compound, space group, case, method, calculated bandgap [eV]
NbCoGe2, P4/nmm, "(100)-oriented surface, thickness t = 3.7 Å", HSE, 0.0